First-principles data

Lu2ScAlO6 in R-3, R-3 site ordering, fraction of unlike pairs = 36% | PBE (remark: doubtful: it includes the strain energy of another functional's geometry) | energy measured from that of the R-3 ordering with an unlike-pair fraction of 73% 46.59 meV/atom